Simulation summary

* orthorhombic Ag3 Cu3 Zn2 [#38]: r²SCAN n(Cu 3d) per atom summed over filled states 9.8, centre of gravity of the occupied Cu 3d states with respect to the Fermi energy -2.82 eV, n(Ag 4d) per atom summed over filled states 9.9, centre of gravity of the occupied Ag 4d states with respect to the Fermi energy -5.37 eV, n(Zn 3d) per atom summed over filled states 10, centre of gravity of the occupied Zn 3d states with respect to the Fermi energy -7.68 eV
* triclinic C₁₀H₁₈Cl₄CoN₂O₂ [#2]: r2SCAN+rVV10 n(C 2p) per atom summed over filled states 2.7, barycentre of the filled part of the C 2p band referenced to the valence band edge Ev -5.77 eV, n(O 2p) per atom summed over filled states 4.8, barycentre of the filled part of the O 2p band referenced to the valence band edge Ev -5.24 eV, n(Cl 3p) per atom summed over filled states 5.6, barycentre of the filled part of the Cl 3p band referenced to the valence band edge Ev -2.59 eV
* Sc3RhPdPtGa3 [P-6]: r²SCAN n(Sc 3d) per atom summed over filled states 1.8, centre of gravity of the occupied Sc 3d states with respect to the Fermi energy -2.36 eV, n(Rh 4d) per atom summed over filled states 8.4, centre of gravity of the occupied Rh 4d states with respect to the Fermi energy -2.67 eV, n(Pd 4d) per atom summed over filled states 9.3, centre of gravity of the occupied Pd 4d states with respect to the Fermi energy -3.66 eV
* orthorhombic Co2 Sb2 Sc1 Ta1 [#31]: r²SCAN n(Sc 3d) per atom summed over filled states 2.0, barycentre of the filled part of the Sc 3d band referenced to the valence band edge Ev -1.83 eV, n(Ta 5d) per atom summed over filled states 4.0, barycentre of the filled part of the Ta 5d band referenced to the valence band edge Ev -2.48 eV, n(Co 3d) per atom summed over filled states 8.1, barycentre of the filled part of the Co 3d band referenced to the valence band edge Ev -1.54 eV
* trigonal Bi1 Ge1 Te3 [#162]: r2SCAN+rVV10 n(Bi 6s) per atom summed over filled states 2.0, barycentre of the filled part of the Bi 6s band referenced to the valence band edge Ev -10.93 eV, n(Bi 6p) per atom summed over filled states 2.6, n(Ge 4s) per atom summed over filled states 1.4, barycentre of the filled part of the Ge 4s band referenced to the valence band edge Ev -9.65 eV, n(Ge 4p) per atom summed over filled states 2.5
* Y7Ga2Te2 [Imm2]: r²SCAN n(Y 4d) per atom summed over filled states 2.1, centre of gravity of the occupied Y 4d states with respect to the Fermi energy -1.77 eV, n(Ga 4s) per atom summed over filled states 1.2, centre of gravity of the occupied Ga 4s states with respect to the Fermi energy -6.29 eV, n(Ga 4p) per atom summed over filled states 2.6, centre of gravity of the occupied Ga 4p states with respect to the Fermi energy -1.61 eV
* triclinic Cd2 Fe1 Ge1 O4 [#1]: r2SCAN+U n(Ge 4p) per atom summed over filled states 1.0, barycentre of the filled part of the Ge 4p band referenced to the valence band edge Ev -6.10 eV, n(O 2p) per atom summed over filled states 5.2, barycentre of the filled part of the O 2p band referenced to the valence band edge Ev -4.58 eV
* tetragonal Ga1 Zn3 [#139]: r²SCAN n(Zn 3d) per atom summed over filled states 10, centre of gravity of the occupied Zn 3d states with respect to the Fermi energy -7.88 eV, n(Ga 4s) per atom summed over filled states 1.7, centre of gravity of the occupied Ga 4s states with respect to the Fermi energy -6.60 eV, n(Ga 4p) per atom summed over filled states 3.3, centre of gravity of the occupied Ga 4p states with respect to the Fermi energy -4.08 eV
* orthorhombic In1 O1 Sc3 [#63]: r²SCAN n(O 2p) per atom summed over filled states 5.0, centre of gravity of the occupied O 2p states with respect to the Fermi energy -6.51 eV
* Na4P2O7 [P212121]: r²SCAN n(P 3p) per atom summed over filled states 1.1, barycentre of the filled part of the P 3p band referenced to the valence band edge Ev -4.63 eV, n(O 2p) per atom summed over filled states 5.1, barycentre of the filled part of the O 2p band referenced to the valence band edge Ev -2.33 eV
* monoclinic La3 Mg2 Sn4 [#12]: r²SCAN n(La 5d) per atom summed over filled states 2.2, centre of gravity of the occupied La 5d states with respect to the Fermi energy -2.02 eV, n(La 4f) per atom summed over filled states 0.1, centre of gravity of the occupied La 4f states with respect to the Fermi energy -1.50 eV, n(Sn 5s) per atom summed over filled states 1.4, centre of gravity of the occupied Sn 5s states with respect to the Fermi energy -7.56 eV
* V4ZnC2As [P-6m2]: r²SCAN n(As 4s) per atom summed over filled states 1.6, centre of gravity of the occupied As 4s states with respect to the Fermi energy -12.21 eV, n(As 4p) per atom summed over filled states 3.6, centre of gravity of the occupied As 4p states with respect to the Fermi energy -4.55 eV
* KGaAs2O7 [P-1]: r²SCAN n(K 3p) per atom summed over filled states 6.0, barycentre of the filled part of the K 3p band referenced to the valence band edge Ev -11.01 eV, n(Ga 4s) per atom summed over filled states 0.5, barycentre of the filled part of the Ga 4s band referenced to the valence band edge Ev -6.49 eV, n(Ga 4p) per atom summed over filled states 0.8, barycentre of the filled part of the Ga 4p band referenced to the valence band edge Ev -4.32 eV
* Hf4CoZn3 [P4/mmm]: r²SCAN n(Hf 5d) per atom summed over filled states 3.5, centre of gravity of the occupied Hf 5d states with respect to the Fermi energy -2.07 eV, n(Co 3d) per atom summed over filled states 7.7, centre of gravity of the occupied Co 3d states with respect to the Fermi energy -2.52 eV, n(Zn 3d) per atom summed over filled states 9.9, centre of gravity of the occupied Zn 3d states with respect to the Fermi energy -7.40 eV
* tetragonal Mg1 Ta1 Ti1 [#129]: r²SCAN n(Ti 3d) per atom summed over filled states 2.9, centre of gravity of the occupied Ti 3d states with respect to the Fermi energy -1.23 eV, n(Ta 5d) per atom summed over filled states 4.2, centre of gravity of the occupied Ta 5d states with respect to the Fermi energy -1.72 eV
* orthorhombic Ag1 Br4 Cs1 Cu2 [#23]: r2SCAN+rVV10 n(Br 4p) per atom summed over filled states 5.6, barycentre of the filled part of the Br 4p band referenced to the valence band edge Ev -3.23 eV